{"compound": "CaY2Ag2Al7", "space_group": "R-3m, rhombohedral", "method": "r2SCAN", "mean net atomic charge of Ca from Bader analysis [e]": 1.39, "mean net atomic charge of Y from Bader analysis [e]": 1.42, "mean net atomic charge of Ag from Bader analysis [e]": -1.39, "mean net atomic charge of Al from Bader analysis [e]": -0.21}
{"compound": "Co2RhS4", "space_group": "Imma, orthorhombic", "method": "r2SCAN", "mean net atomic charge of Co from Bader analysis [e]": 0.85, "mean net atomic charge of Rh from Bader analysis [e]": 0.62, "mean net atomic charge of S from Bader analysis [e]": -0.58}
{"compound": "Li10N3Br", "space_group": "P-6m2, hexagonal", "method": "r2SCAN", "mean net atomic charge of Li from Bader analysis [e]": 0.86, "mean net atomic charge of N from Bader analysis [e]": -2.51, "mean net atomic charge of Br from Bader analysis [e]": -1.02}
{"compound": "ordered Rb0.5Na0.5NH2", "space_group": "Pnma, orthorhombic", "method": "r²SCAN+rVV10", "mean net atomic charge of Rb from Bader analysis [e]": 0.83, "mean net atomic charge of Na from Bader analysis [e]": 0.84, "mean net atomic charge of N from Bader analysis [e]": -1.40, "mean net atomic charge of H from Bader analysis [e]": 0.28}
{"compound": "ScMg8Au6", "space_group": "R-3", "method": "r2SCAN", "mean net atomic charge of Sc from Bader analysis [e]": 1.62, "mean net atomic charge of Mg from Bader analysis [e]": 1.55, "mean net atomic charge of Au from Bader analysis [e]": -2.33}
{"compound": "ScFeOs", "space_group": "Imma, orthorhombic", "method": "r2SCAN", "mean net atomic charge of Sc from Bader analysis [e]": 1.56, "mean net atomic charge of Fe from Bader analysis [e]": -0.11, "mean net atomic charge of Os from Bader analysis [e]": -1.45}
{"compound": "Sc5In2", "space_group": "R-3m, rhombohedral", "method": "r2SCAN", "mean net atomic charge of Sc from Bader analysis [e]": 0.85, "mean net atomic charge of In from Bader analysis [e]": -2.13}
{"compound": "Zr3RuB7", "space_group": "Cmcm, orthorhombic", "method": "r2SCAN", "mean net atomic charge of Zr from Bader analysis [e]": 1.65, "mean net atomic charge of Ru from Bader analysis [e]": -0.04, "mean net atomic charge of B from Bader analysis [e]": -0.70}
{"compound": "PbTeO4", "space_group": "C2/c, monoclinic", "method": "r2SCAN", "mean net atomic charge of Pb from Bader analysis [e]": 1.48, "mean net atomic charge of Te from Bader analysis [e]": 3.44, "mean net atomic charge of O from Bader analysis [e]": -1.23}
{"compound": "Ca6Rh5O15", "space_group": "R32, rhombohedral", "method": "r2SCAN", "mean net atomic charge of Ca from Bader analysis [e]": 1.62, "mean net atomic charge of Rh from Bader analysis [e]": 1.39, "mean net atomic charge of O from Bader analysis [e]": -1.11}
{"compound": "Mg15Ag", "space_group": "P-6m2, hexagonal", "method": "r2SCAN", "mean net atomic charge of Ag from Bader analysis [e]": -2.98}
{"compound": "Sr2Ir3Al9", "space_group": "C2/c, monoclinic", "method": "r2SCAN", "mean net atomic charge of Sr from Bader analysis [e]": 1.24, "mean net atomic charge of Ir from Bader analysis [e]": -4.69, "mean net atomic charge of Al from Bader analysis [e]": 1.29}